Calculated properties

Within PET-OMAD-S (machine-learned potential), tetragonal ZrTaSi (space group P4/nmm, tetragonal) is found to have an elastic constant C11 of 176.7 GPa, an elastic constant C12 of 184.5 GPa, an elastic constant C13 of 86.44 GPa, an elastic constant C33 of 302.4 GPa and an elastic constant C44 of 81.05 GPa.
cubic BaPdTe (space group F4̄3m, cubic) was studied in PET-OMat-S (machine-learned potential) (remark: doubtful: the cell is unstable against strain in DFT), where its elastic constant C11 equals 85.21 GPa, its elastic constant C12 equals 25.83 GPa and its elastic constant C44 equals -97.51 GPa.
Within DFT-PBEsol, cubic Li₂AuI (space group Fm3̄m, cubic) is found to have an elastic constant C11 of 75.41 GPa, an elastic constant C12 of 6.27 GPa and an elastic constant C44 of -0.72 GPa.
Within DFT-HSE06, cubic VMnGa₂ (space group F4̄3m, cubic) (remark: doubtful: the cell is unstable against strain in DFT) is found to have an elastic constant C11 of 146.6 GPa, an elastic constant C12 of 212.3 GPa and an elastic constant C44 of -629.8 GPa.
Within PET-OMAD-S (machine-learned potential), GaB3N3As (space group R3m) is found to have an elastic constant C11 of 239.3 GPa, an elastic constant C12 of 238.5 GPa, an elastic constant C13 of 102.3 GPa, an elastic constant C33 of 535.9 GPa and an elastic constant C44 of 102.5 GPa.
Within PET-MAD-S 1.6 (machine-learned potential), rhombohedral CsLaO₂ (space group R3m, rhombohedral) is found to have an elastic constant C11 of 143.6 GPa, an elastic constant C12 of 53.98 GPa, an elastic constant C13 of 25.00 GPa, an elastic constant C33 of 109.9 GPa and an elastic constant C44 of -10.90 GPa.
V2Ni (space group P-3m1) was studied in PET-OMat-S (machine-learned potential), where its elastic constant C11 equals 237.6 GPa, its elastic constant C12 equals 172.3 GPa, its elastic constant C13 equals 125.0 GPa, its elastic constant C33 equals 283.3 GPa and its elastic constant C44 equals 20.97 GPa.
Within DFT-PBEsol, rhombohedral Na₃CrH₆ (space group R3̄, rhombohedral) (remark: doubtful: the cell is unstable against strain in DFT) is found to have an elastic constant C11 of 49.82 GPa, an elastic constant C12 of 33.77 GPa, an elastic constant C13 of 17.91 GPa, an elastic constant C33 of 60.82 GPa and an elastic constant C44 of -2.84 GPa.
cubic TiIrPdCu (space group F4̄3m, cubic) was studied in PET-OMAD-S (machine-learned potential), where its elastic constant C11 equals 188.3 GPa, its elastic constant C12 equals 218.3 GPa and its elastic constant C44 equals 113.5 GPa.
Within SevenNet-0 (machine-learned potential), trigonal Ba₂BO₃Br (space group P321, trigonal) is found to have an elastic constant C11 of 28.65 GPa, an elastic constant C12 of 46.20 GPa, an elastic constant C13 of 11.24 GPa, an elastic constant C33 of 24.88 GPa, an elastic constant C44 of 5.10 GPa and a highest zone-centre vibration of the computed cell of 1171 cm⁻¹.
Within PET-OMat-S (machine-learned potential), cubic TaFeAuAl (space group F4̄3m, cubic) (remark: not the ground state) is found to have an elastic constant C11 of 160.4 GPa, an elastic constant C12 of 168.1 GPa and an elastic constant C44 of 47.14 GPa.
hexagonal InTa₃B₈ (space group P6/mmm, hexagonal) was studied in PET-OMat-S (machine-learned potential), where its elastic constant C11 equals 473.6 GPa, its elastic constant C12 equals 42.20 GPa, its elastic constant C13 equals 65.61 GPa, its elastic constant C33 equals 210.7 GPa and its elastic constant C44 equals -21.35 GPa.